Simulation summary

| crystal | space group | system | method | remark | result | observed |
|---|---|---|---|---|---|---|
| Sr₆SnS₈ | Fm3̄m, #225 | - | DFT-PBEsol | - | energy of formation -1.8 eV per atom | - |
| GeSi₆C | P3m1, #156 | +1% isotropic strain within the (0001) plane | GFN1-xTB (tight binding) | - | lowest optical phonon at the zone centre (negative if imaginary) 17.93 cm⁻¹ | - |
| Ti₂IrN | R3̄m, #166 | - | DFT-HSE06 | - | energy of formation -1.3 eV per atom | - |
| BaAl₂Si₂ | P3̄m1, #164 | - | DFT-r2SCAN | - | energy of formation -0.3 eV per atom | - |
| RbKCl2 | Fm-3m | - | PET-MAD-S 1.6 (machine-learned potential) | - | shear modulus (Hill average) 9.18 GPa; Young's modulus (Hill average) 23.94 GPa; elastic constant C11 47.35 GPa; elastic constant C12 6.92 GPa; elastic constant C44 5.06 GPa; Poisson's ratio (Hill average) 0.304 | K0.5Rb0.5Cl (alloy, rock salt, Fm-3m): shear modulus = 8.34 GPa (300 K, Hill average from single-crystal constants, resonance), Poisson's ratio = 0.288 (300 K, Hill average from single-crystal constants, resonance) |
| Ta5NbSi4 | P4/m | - | PET-OMat-S (machine-learned potential) | - | volume 16 Å³ per atom | - |
| BeAg2SnTe4 | I-42m | +2.25% shear strain between [100] and [001] | r²SCAN+D3(BJ)-ATM | - | calculated band gap 0.0 eV | - |
| 2H-tungsten diselenide | - | shear strain of +4.5% between the [11̄00] and [112̄0] directions | DFT (LDA) | - | lowest optical phonon at the zone centre (negative if imaginary) 24.61 cm⁻¹ | - |
| W2TaAl | P42/mmc | - | EAM (force field) | - | volume 17 Å³ per atom | - |
| Ni₂AgGa | I4/mmm, #139 | - | DFT-HSE06 | - | volume 13 Å³ per atom | - |
| GdGaAl₃ | I4mm, #107 | - | DFT-r2SCAN | - | energy of formation -0.4 eV per atom | - |
| Al₂PBi | I4̄2d, #122 | -3% [001] uniaxial strain | DFT-PBEsol | - | volume 25 Å³ per atom | - |
| MgY₄Se₇ | Cm, #8 | under uniaxial strain of +3% in the [010] direction, other dimensions fixed | DFT-PBEsol | without LO-TO splitting | top optical phonon 241 cm⁻¹ | - |
| MgHg₂ZnTe₄ | R3m, #160 | - | DFT (LDA) | - | energy of formation -0.4 eV per atom | - |
| TaAl₂W₃ | P4/mmm, #123 | - | DFT-HSE06 | - | bulk modulus 225 GPa | - |
| Hf4Nb4ZnIn | Cmmm | - | DFT-r2SCAN | - | lattice constant a 4.800 Å; lattice constant b 17.01 Å; lattice constant c 4.799 Å; density 10.73 g/cm³; mean distance to the nearest neighbour 2.908 Å | - |